Q: What does r2SCAN give for K2Rh5B4 (potassium rhodium boride) (space group #69)?
A: The formation enthalpy is -0.26 eV/atom.

Task: estimate the PBE result for φ-AgIn2.
Answer: formation enthalpy -0.04 eV/atom

As measured, GeS (Pnma) has a formation enthalpy of -69 kJ/mol (orthorhombic).
Task: estimate the r²SCAN+D4 result for orthorhombic GeS (space group #62).
Answer: formation enthalpy -0.28 eV/atom

Task: estimate the r²SCAN+rVV10 result for tetragonal CsPb2Cl5.
Answer: formation enthalpy -1.71 eV/atom